compound & space group & system & theory & ionization potential [eV] \\
\hline
Ta$_2$O$_5$ (tantala) & #65 & (010) facet, film 13.1 angstroms in thickness & HSE06@PBE & 6.85 \\
CdCl2-type cobalt(II) chloride & - & two-dimensional (2D) nanosheet, layer number N = 1 & PBEsol0 & 8.65 \\